Calculated properties

Calculations on MgCdSSe [No. 160] (uniaxial strain ε = +0.75% along [0001]) with MACE-MPA-0 (machine-learned potential) yield a strain energy of 0.290 meV atom⁻¹ and a uniaxial stress (tension positive) of 0.463 GPa.

With MACE-MPA-0 (machine-learned potential), we obtain for ordered Si1.5Sn0.5C [No. 156] (+1.5% (0001) biaxial strain, out-of-plane dimension fixed) a strain energy of 4.957 meV atom⁻¹ and a mean in-plane normal stress in the tension-positive convention of 3.322 GPa.

Calculations on Al7P2As3Bi2 [No. 160] (+1.6% (0001) biaxial strain, out-of-plane dimension fixed) with r²SCAN yield a strain energy of 6.022 meV atom⁻¹ and a mean in-plane normal stress in the tension-positive convention of 2.428 GPa.

Calculations on W5Mo [C2/m] (+3.6% biaxial strain in the (100) plane, other dimensions held) with PET-OMat-S (machine-learned potential) yield a strain energy of 79.50 meV atom⁻¹ and a mean in-plane normal stress in the tension-positive convention of 20.32 GPa.

With SevenNet-l3i5 (machine-learned potential), we obtain for Ti3Nb3Ge4 [No. 38] (-2% (001) biaxial strain) a strain energy of 9.760 meV atom⁻¹ and a mean in-plane normal stress in the tension-positive convention of -4.804 GPa.

Calculations on KNp2Te6 [No. 71] (+3% (001) biaxial strain) with MACE-MPA-0 (machine-learned potential) yield a strain energy of 10.94 meV atom⁻¹ and a mean in-plane normal stress in the tension-positive convention of 1.541 GPa.

With PBEsol, we obtain for corundum-type Mg4Ta2O9 [P-3c1] (+3% biaxial strain in the (11-20) plane, other dimensions held) a strain energy of 19.63 meV atom⁻¹ and a mean in-plane normal stress in the tension-positive convention of 9.504 GPa.

With PET-OMat-S (machine-learned potential), we obtain for V6MnCo [No. 65] (+1.5% (010) biaxial strain) a strain energy of 6.140 meV atom⁻¹ and a mean in-plane normal stress in the tension-positive convention of 5.184 GPa.

Calculations on Tl3AsSe3 (thallium arsenic selenide) [No. 160] (uniaxial strain ε = +1.5% along [1-100]) with rev-vdW-DF2 yield a strain energy of 0.337 meV atom⁻¹ and a uniaxial stress (tension positive) of 0.206 GPa.

With r²SCAN, we obtain for B2 PdAl [No. 221] (-0.8% (001) biaxial strain) (remark: doubtful: the k-mesh, or the interpolation on it, may be too coarse) a strain energy of 0.056 meV atom⁻¹ and a mean in-plane normal stress in the tension-positive convention of -0.586 GPa.

With r²SCAN, we obtain for BaSbO3 [No. 12] (uniaxial strain ε = +2.25% along [001]) a strain energy of 3.798 meV atom⁻¹ and a uniaxial stress (tension positive) of 3.704 GPa.

With SevenNet-l3i5 (machine-learned potential), we obtain for Y4Zn3In [No. 166] (-2% (11-20) biaxial strain) a strain energy of 5.889 meV atom⁻¹ and a mean in-plane normal stress in the tension-positive convention of -2.032 GPa.